First-principles data

optB86b-vdW gives AlSiTe (R-3m, no. 166) an enthalpy of formation of -0.24 eV atom⁻¹. DFT-r2SCAN predicts that BaSrCaMoO6 (F-43m) has an enthalpy of formation of -2.90 eV atom⁻¹. DFT-r2SCAN gives KInMo6S6 (P-6) an enthalpy of formation of -0.78 eV atom⁻¹. DFT-r2SCAN predicts that Au4Al (P213) has an enthalpy of formation of -0.21 eV atom⁻¹. r2SCAN+rVV10 predicts that Pd6Te (R-3m, no. 166) has an enthalpy of formation of -0.15 eV atom⁻¹. DFT-HSE06 gives CaBeSe2 (I-42d, no. 122) an enthalpy of formation of -1.39 eV atom⁻¹. DFT-PBEsol predicts that CdTi6N4 (Cmcm, no. 63) has an enthalpy of formation of -1.43 eV atom⁻¹. r2SCAN+rVV10 predicts that Sr2PdZn (Amm2, no. 38) has an enthalpy of formation of -0.44 eV atom⁻¹.